Calculated properties

ωB97X-D3(BJ) predicts that gaseous Fe(CO)5⁻ (doublet, anion of: pentacarbonyliron) has a charge on the Fe atom from Hirshfeld population analysis (HPA) of -0.15 e, a lowest CO ligand charge (Hirshfeld) of -0.21 e, a most positive Hirshfeld charge on a single CO ligand of -0.13 e, a Hirshfeld spin population on the Fe atom of 0.53, a lowest CO ligand spin population (Hirshfeld) of 0.00 and a maximum Hirshfeld spin population on a single CO ligand of 0.45.

ωB97X-D3(BJ) predicts that gaseous FeH2(CO)2⁺ (quartet, rearranged, cation of: dicarbonyldihydridoiron) has a charge on the Fe atom from Hirshfeld population analysis (HPA) of 0.53 e, a minimum Hirshfeld charge on a single H atom of 0.10 e, a highest Hirshfeld charge on any H atom of 0.11 e, a Hirshfeld spin population on the Fe atom of 3.01 and a per-atom H Hirshfeld spin population of 0.00.

ωB97X-D3(BJ) predicts that gaseous FeCl(CO)3⁺ (quintet, cation of: tricarbonylchloroiron) has a charge on the Fe atom from Hirshfeld population analysis (HPA) of 0.39 e, a charge on the Cl atom from Hirshfeld population analysis (HPA) of -0.14 e, a lowest CO ligand charge (Hirshfeld) of 0.23 e, a most positive Hirshfeld charge on a single CO ligand of 0.26 e, a Hirshfeld spin population on the Fe atom of 3.53 and a Hirshfeld spin population on the Cl atom of 0.30.

ωB97X-D3(BJ) gives gaseous FeH(CO)3⁻ (triplet, anion of: tricarbonylhydridoiron) (remark: a ground state's spin is unsure) a charge on the Fe atom from Hirshfeld population analysis (HPA) of -0.18 e, a charge on the H atom from Hirshfeld population analysis (HPA) of -0.23 e, a Hirshfeld charge q(CO) of each carbonyl ligand of -0.20 e, a Hirshfeld spin population on the Fe atom of 1.98, a Hirshfeld spin population on the H atom of 0.02 and a Hirshfeld α − β electron population per carbonyl ligand of 0.00.

ωB97X-D3(BJ) gives gaseous Fe(acac)⁻ (quintet, anion of: (acetylacetonato)iron) a charge on the Fe atom from Hirshfeld population analysis (HPA) of -0.47 e, an acac ligand charge (Hirshfeld) of -0.54 e, a Hirshfeld spin population on the Fe atom of 3.92 and a Hirshfeld spin population on the acetylacetonato ligand of 0.08.

ωB97X-D3(BJ) predicts that gaseous Fe(CO)3(NH3) (name: amminetricarbonyliron) has a charge on the Fe atom from Hirshfeld population analysis (HPA) of 0.00 e, a Hirshfeld charge q(CO) of each carbonyl ligand of -0.10 e, a net Hirshfeld charge on coordinated NH₃ of 0.29 e, a Hirshfeld spin population on the Fe atom of 1.96, a Hirshfeld α − β electron population per carbonyl ligand of -0.01 and a sum of Hirshfeld atomic spin populations over the NH3 ligand of 0.06.